{"formula": "L12 titanium trialuminide", "xc": "r2SCAN meta-GGA", "lattice constant a [Å]": 3.956, "density [g/cm³]": 3.456, "mean distance to the nearest neighbour [Å]": 2.797, "shortest distance from Al to its first shell of neighbours [Å]": 2.797, "longest distance from Al to its first shell of neighbours [Å]": 2.797, "lab value": "a = 4.001 Å (metastable L1_2, AuCu3 type, made by mechanical alloying); TiAl3 (D0_22, I4/mmm): density = 3.45 g/cm³"}
{"formula": "HLaSe2", "sg": "P2_1/m", "xc": "r2SCAN meta-GGA", "density [g/cm³]": 4.900, "mean distance to the nearest neighbour [Å]": 2.230, "lattice constant a [Å]": 5.847, "lattice constant b [Å]": 4.625, "lattice constant c [Å]": 7.892, "β of the conventional cell [°]": 108.9}
{"formula": "ZrW2S5Se", "sg": "Cm", "case": "+0.75% biaxial strain in the (001) plane", "xc": "r2SCAN+rVV10", "lattice constant a [Å]": 13.62, "lattice constant b [Å]": 3.363, "lattice constant c [Å]": 8.586, "density [g/cm³]": 6.288, "mean distance to the nearest neighbour [Å]": 2.458, "shortest distance from W to its first shell of neighbours [Å]": 2.384}
{"formula": "At3CaNa", "sg": "P6_3/mmc", "xc": "r2SCAN meta-GGA", "remark": "without LO-TO splitting", "top optical phonon [cm-1]": 228}
{"formula": "BaTe3Zr", "sg": "Cmmm", "xc": "MACE-MPA-0 (machine-learned potential)", "lowest optical phonon at the zone centre (negative if imaginary) [cm⁻¹]": -30.74}
{"formula": "CaLa2InS", "sg": "P4/mmm", "xc": "HSE06 hybrid DFT", "density of states within about 0.2 eV of the Fermi level [states/eV per atom]": 0.441, "shear modulus (Hill average) [GPa]": 29.89, "Young's modulus (Hill average) [GPa]": 74.78, "elastic constant C11 [GPa]": 136.4, "elastic constant C12 [GPa]": 10.21, "elastic constant C13 [GPa]": 14.26}
{"formula": "Sc5BN6", "sg": "P2/m", "xc": "MACE-MPA-0 (machine-learned potential)", "energy of formation [eV/atom]": -1.3}
{"formula": "Ni2Te", "sg": "Cmcm", "xc": "MN15-L", "density of states within about 0.2 eV of the Fermi level [states/eV per atom]": 1.020}
{"formula": "InN2V4Zn", "sg": "P-6m2", "xc": "DFT (PBEsol)", "density of states within about 0.2 eV of the Fermi level [states/eV per atom]": 0.738, "shear modulus (Hill average) [GPa]": 106.5, "Young's modulus (Hill average) [GPa]": 266.0, "elastic constant C11 [GPa]": 320.9, "elastic constant C12 [GPa]": 85.99, "elastic constant C13 [GPa]": 120.3}
{"formula": "CoGe4Pd", "sg": "R-3m", "case": "(0001) in-plane biaxial strain of -2%", "xc": "r2SCAN+rVV10", "density of states within about 0.2 eV of the Fermi level [states/eV per atom]": 0.304, "mean in-plane stress, positive in tension [GPa]": -0.478}
{"formula": "As2CuO2Y2Zn", "sg": "P-4m2", "xc": "DFT-LDA", "volume [Å³/atom]": 16}
{"formula": "Pd5Rh", "sg": "P4/mmm", "case": "-3% (100) biaxial strain, out-of-plane dimension fixed", "xc": "DFT (PBEsol)", "remark": "without LO-TO splitting", "top optical phonon [cm-1]": 269}
{"formula": "Ga2O6Sr3", "sg": "I4/mmm", "xc": "r2SCAN meta-GGA", "energy of formation [eV/atom]": -2.7}
{"formula": "Ge6SiSn", "sg": "P3m1", "case": "at p = 1 GPa", "xc": "GFN1-xTB (tight binding)", "volume [Å³/atom]": 25}
{"formula": "InP", "sg": "I4/m", "case": "at 0.5 GPa", "xc": "DFT (PBEsol)", "calculated band gap [eV]": 0.0, "lab value": "InP (sphalerite, F-43m) at ambient pressure: band gap = 1.35 eV (at Γ)"}
{"formula": "CdNi4Sb", "sg": "C2/m", "xc": "DFT (PBEsol)", "lowest optical phonon at the zone centre (negative if imaginary) [cm⁻¹]": -63.97}
{"formula": "Cd3Zn2STe4", "sg": "Cm", "case": "-3.6% biaxial strain in the (010) plane", "xc": "Stillinger-Weber (force field)", "energy relative to the unstrained cell [meV/atom]": 23.15, "mean in-plane stress, positive in tension [GPa]": -3.623}
{"formula": "NSc2Y", "sg": "R-3m", "xc": "MACE-MPA-0 (machine-learned potential)", "lowest optical phonon at the zone centre (negative if imaginary) [cm⁻¹]": 48.70}
{"formula": "Zr3GaC", "sg": "Pm-3m", "xc": "DFT (PBEsol)", "volume [Å³/atom]": 18}
{"formula": "C4MoVW2", "sg": "R3m", "xc": "WC", "density of states within about 0.2 eV of the Fermi level [states/eV per atom]": 0.561}
{"formula": "Cd3Sc3As3Se2S", "sg": "Cm", "xc": "HSE06 hybrid DFT", "calculated band gap [eV]": 2.4}
{"formula": "Mg2Pb3", "sg": "R-3m", "xc": "HSE06 hybrid DFT", "remark": "doubtful", "density of states within about 0.2 eV of the Fermi level [states/eV per atom]": 0.386}
{"formula": "InPdPtY", "sg": "F-43m", "xc": "LAK", "remark": "doubtful: it includes the strain energy of another functional's geometry", "energy of formation [eV/atom]": -0.9}
{"formula": "BeGe2MgP4", "sg": "I-4", "xc": "DFT (PBEsol)", "lattice constant a [Å]": 5.405, "lattice constant c [Å]": 10.70, "density [g/cm³]": 3.214, "mean distance to the nearest neighbour [Å]": 2.267, "mean distance from P to its 4 nearest neighbours [Å]": 2.336}
{"formula": "Lu2Mn3NiGa4", "sg": "C222", "xc": "DFT-LDA", "remark": "not the ground state", "net moment [μB/atom]": 0.7}
{"formula": "Cd2Cs2SnTe4", "sg": "C2/m", "case": "-3% strain along [100], no Poisson relaxation", "xc": "HSE06 hybrid DFT", "calculated smallest direct gap [eV]": 2.068}
{"formula": "NaAgIn2Se3Te", "sg": "P1", "xc": "HSE06 hybrid DFT", "volume [Å³/atom]": 31}
{"formula": "Al4FeMn3", "sg": "P4/mmm", "xc": "LDA (VWN)", "density of states within about 0.2 eV of the Fermi level [states/eV per atom]": 0.789, "spin polarisation near the Fermi level [%]": -54.33, "largest spin moment on one atom [μB]": 1.990}
{"formula": "GeLu4O14Si3", "sg": "Pm", "xc": "r2SCAN meta-GGA", "lowest optical phonon at the zone centre (negative if imaginary) [cm⁻¹]": 82.48, "mean electronic relative permittivity": 3.236, "long-wavelength refractive index (mean over directions)": 1.799}
{"formula": "CsCaBr3 (caesium calcium bromide)", "sg": "P4/mbm", "xc": "DFT (PBEsol)", "calculated band gap [eV]": 4.5}
{"formula": "AsGa4N2Sb", "sg": "P3m1", "xc": "DFT (PBEsol)", "remark": "without LO-TO splitting", "top optical phonon [cm-1]": 670}
{"formula": "InO2SeZr4", "sg": "P-6m2", "xc": "DFT (PBEsol)", "lowest optical phonon at the zone centre (negative if imaginary) [cm⁻¹]": 72.10, "resistivity from phonons at 300 K (in the basal plane) [μΩ cm]": 105.2, "resistivity from phonons at 300 K (along c) [μΩ cm]": 161.5, "electrons' mean free path at 300 K [nm]": 1.547}